Crystal & Symmetry & Functional & Average electron effective mass [m_0] \\
\hline
ordered GaTe$_{0.5}$Se$_{0.5}$ & P3m1 & r²SCAN+rVV10 & 0.12 \\